With HISS, we obtain for a vacant C site near the interface of SiO2 on 4H-SiC(11-20) (5.3 Å into the 4H-SiC from interface 1, at a site bonded to 4 Si) (remark: one site in one model; the same calculation in HSE06 missed its lab check) a Fermi level above the 4H-SiC VBM at which charge states +2 and +1 have equal formation energy of 1.88 eV, a Fermi level above the 4H-SiC VBM at which charge states +1 and 0 have equal formation energy of 1.96 eV and a Fermi level above the 4H-SiC VBM at which charge states 0 and -2 have equal formation energy of 3.17 eV.